| crystal | space group | system | theory | remark | result |
|---|---|---|---|---|---|
| Ru2CoNi2Al5 | P4mm, No. 99 | - | DFT (LDA) | - | mean density of states in a window of roughly ±0.4 eV centred on EF 0.440 states/eV per atom |
| ScRh2NiB | P4/mmm | - | HSE12 | - | mean density of states in a window of roughly ±0.4 eV centred on EF 0.045 states/eV per atom |
| Sc7In | Fm-3m | Lu substituting for Sc (next to 2 In and 10 Sc), 1 in 28 | r2SCAN+SOC | doubtful: the average over energy may be far from the value at the Fermi level itself, and can even change the other way | mean density of states in a window of roughly ±0.4 eV centred on EF 1.380 states/eV per atom |
| MgYLuNi9 | R3m, No. 160 | - | optB88-vdW | - | mean density of states in a window of roughly ±0.4 eV centred on EF 1.018 states/eV per atom; spin polarization near EF -13.09 %; maximum spin magnetic moment on a single atom 0.181 μ_B |
| ZrSi2 | C2/c | - | hybrid DFT (HSE06) | - | mean density of states in a window of roughly ±0.4 eV centred on EF 0.210 states/eV per atom |
| A15 Ta3Sn | - | - | LAK | doubtful: the average over energy may be far from the value at the Fermi level itself, and can even change the other way | mean density of states in a window of roughly ±0.4 eV centred on EF 0.922 states/eV per atom |
| TiTa2Nb3C3 | R3, No. 146 | zirconium at the titanium position, 1 in every 4 substituted | r2SCAN+D3(BJ)+SOC | - | mean density of states in a window of roughly ±0.4 eV centred on EF 0.494 states/eV per atom |
| NiAs-type TiS | - | vanadium at the titanium position, 1 in every 18 substituted | r2SCAN+SOC | - | mean density of states in a window of roughly ±0.4 eV centred on EF 0.624 states/eV per atom |
| Ti3Mn4Cr | Im-3m, No. 229 | - | DFT (r2SCAN) | doubtful | mean density of states in a window of roughly ±0.4 eV centred on EF 1.226 states/eV per atom; spin polarization near EF -63.98 %; maximum spin magnetic moment on a single atom 3.379 μ_B |
| ScMnAlS4 | Imma, No. 74 | neutral scandium vacancy defect, calculated in a cell of 28 atoms | DFT (PBEsol) | - | mean density of states in a window of roughly ±0.4 eV centred on EF 0.306 states/eV per atom; net magnetic moment of the simulation cell (spin only) 0.008 μ_B; maximum spin magnetic moment on a single atom 3.660 μ_B |
| Ti5TaIr2 | P-4m2 | Ru substituting for Ir, 1 in 8 | hybrid DFT (HSE06) | - | mean density of states in a window of roughly ±0.4 eV centred on EF 0.749 states/eV per atom |
| Ru2CoAl3 | P-3m1 | Ni substituting for Ru, 1 in 12 | hybrid DFT (HSE06) | - | mean density of states in a window of roughly ±0.4 eV centred on EF 0.261 states/eV per atom |